First-principles data

Task: estimate the WC result for Al4MgO8Zn (F-43m).
Answer: mean electron mass 0.35 m_e

Task: estimate the PBEsol result for Y4N3F3 (C2).
Answer: mean electron mass 0.57 m_e

Q: What does LDA (VWN) give for Ba2O6SnTi (P4/mmm) (remark: doubtful)?
A: The mean electron mass is 0.66 m_e.

Task: estimate the PBEsol result for Cd2SeTe2Zn (Imm2) ((100) biaxial strain, ε = +1%).
Answer: mean electron mass 0.05 m_e

Q: What does PBEsol give for Ag3InLi4S4 (P-43m)?
A: The mean electron mass is 0.66 m_e.

Q: What does r2SCAN give for HfO8SiSnTi (I-4m2) (under an applied pressure of 16 GPa)?
A: The mean electron mass is 2.23 m_e.

Q: What does GFN1-xTB (tight binding) give for HfZrTi2S8 (Cmm2) (+1% biaxial strain in the (001) plane) (remark: doubtful: the gap is so narrow that the bands may be inverted)?
A: The mean electron mass is 2.90 m_e.

Task: estimate the r2SCAN result for O9Ta2Zn4 (P-3c1) ((0001) biaxial strain, ε = -1.5%).
Answer: mean electron mass 0.60 m_e